AsIn4N3 [P3m1], (11-20) face, 9.2 Å film | PET-OMat-S (machine-learned potential) | surface formation energy: 0.59 J m⁻²
Cr3Mo4 [I4/mmm], (100) face, 4.5 Å film | HISS (remark: doubtful: it includes the strain energy of another functional's geometry) | surface formation energy: 3.70 J m⁻²
Ca2ZnNAs [P21/m] | DFT (r2SCAN) | ΔHf: -1.06 eV per atom
AsNaSr [F-43m], (110) face, 15.1 Å film | DFT (r2SCAN) | surface formation energy: 0.58 J m⁻²
AlMoRh2 [P4/mmm], neutral point defect v_Mo, 32-atom cell | DFT (r2SCAN) | average outward breathing displacement of the defect's nearest neighbours: -0.011 Å | maximum atomic displacement in the host lattice: 0.033 Å
Hg2MgTe3 [Imm2], point defect Zn_Mg, 1 in 5 | PET-OMAD-S (machine-learned potential) | ΔE_sub: 0.81 eV
ordered In0.125Ga0.625Al0.25P [Pm], neutral point defect H_i, 32-atom cell | DFT (PBEsol) | calculated widest gap in the density of states around EF: 1.108 eV | calculated highest occupied to lowest unoccupied eigenvalue gap: 0.000 eV
CuP2Zr [P4/nmm], (100) face, 8.9 Å film | PET-OMAD-S (machine-learned potential) | surface formation energy: 1.57 J m⁻²
Ag3InMg2 [Cmmm], neutral point defect v_Ag (next to 6 Ag, 3 In and 5 Mg), 36-atom cell | DFT (r2SCAN) | average outward breathing displacement of the defect's nearest neighbours: -0.035 Å | maximum atomic displacement in the host lattice: 0.174 Å
Br3Rb2Tl [Immm], (100) face, 9.5 Å film | DFT (r2SCAN) | surface formation energy: 0.20 J m⁻²
Ga2InP2Sb [Imm2], (100) face, 8.1 Å film | WC | EA: 4.00 eV
ordered Sn0.5Ge0.5Se0.5Te0.5 [R3m], (010) face, 6.3 Å film | hybrid DFT (HSE06) (remark: doubtful: it includes the strain energy of another functional's geometry) | surface formation energy: 0.31 J m⁻²
GeNiSr2 [R3m], (11-20) face, 4.2 Å film | DFT (r2SCAN) | nearest-neighbor distance averaged over all atoms: 2.590 Å | vertical distance between the film's topmost and bottommost nuclei: 2.404 Å | shortest interatomic contact: 2.287 Å
ordered Hf0.5Zr0.25Ti0.25N [P3m1], (11-20) face, 6.2 Å film | DFT (r2SCAN) | average DOS within approximately ±0.2 eV of the Fermi level: 0.513 states/eV per atom
BiCs2F6 [P-3m1], (10-10) face, 22.4 Å film | DFT (PBEsol) | E_vac − EF: 5.16 eV
Ba3O7Sn2 [I4/mmm] | N12-SX | calculated widest gap in the density of states around EF: 3.683 eV | calculated highest occupied to lowest unoccupied eigenvalue gap: 3.683 eV